DFT results

[ωB97M-V//ωB97X-D3(BJ)] Zr(SH)3 → Zr(SH)2 + SH (gas phase) (remark: not checked against measurements; a ground state's spin is unsure): energy required to break the bond at T = 0 K = 4.00 eV
[B2GP-PLYP-D3(BJ)//ωB97X-D3(BJ)] gas-phase BeH2 fragmenting into BeH and atomic hydrogen (remark: not checked against measurements): energy required to break the bond at T = 0 K = 3.87 eV
[B2GP-PLYP-D3(BJ)//ωB97X-D3(BJ)] gas-phase RuF2Cl2 fragmenting into RuFCl2 and atomic fluorine (remark: not checked against measurements; a ground state's spin is unsure; an electronic state is unsure): energy required to break the bond at T = 0 K = 3.20 eV
[B2GP-PLYP-D3(BJ)//ωB97X-D3(BJ)] gas-phase RuH2F fragmenting into RuHF and atomic hydrogen (remark: not checked against measurements; a species has a lower, rearranged form; a ground state's spin is unsure): energy required to break the bond at T = 0 K = 2.26 eV
[PBE0-D3(BJ)//ωB97X-D3(BJ)] gas-phase dissociation GaH2(NEtMe) → GaH2 + NEtMe (remark: not checked against measurements): energy required to break the bond at T = 0 K = 3.25 eV
[PBE0-D3(BJ)//ωB97X-D3(BJ)] RuCl2(CO)3 → RuCl2(CO)2 + CO (gas phase) (remark: not checked against measurements): energy required to break the bond at T = 0 K = 1.42 eV
[ωB97M-V//ωB97X-D3(BJ)] the gas-phase dissociation AlH2(SiMe3) → AlH(SiMe3) + H (remark: not checked against measurements): energy required to break the bond at T = 0 K = 3.52 eV
[CCSD(T)//ωB97X-D3(BJ)] the gas-phase dissociation Si(OH)2(OMe)2 → Si(OH)2(OMe) + OCH3 (remark: not checked against measurements): energy required to break the bond at T = 0 K = 5.41 eV
[CCSD(T)//ωB97X-D3(BJ)] gas-phase dissociation SiMe3(iPr) → SiMe3 + iPr (remark: not checked against measurements): energy required to break the bond at T = 0 K = 3.65 eV
[r2SCAN-D4//ωB97X-D3(BJ)] gas-phase NiCl2(C2H4) fragmenting into NiCl(C2H4) and atomic chlorine (remark: not checked against measurements): energy required to break the bond at T = 0 K = 2.71 eV
[ωB97M-V//ωB97X-D3(BJ)] Rh(SiH3)(CO)2 → Rh(SiH3)(CO) + CO (gas phase) (remark: not checked against measurements): energy required to break the bond at T = 0 K = 1.45 eV
[B2GP-PLYP-D3(BJ)//ωB97X-D3(BJ)] gas-phase dissociation MgCpBr → MgBr + Cp (remark: not checked against measurements): energy required to break the bond at T = 0 K = 3.58 eV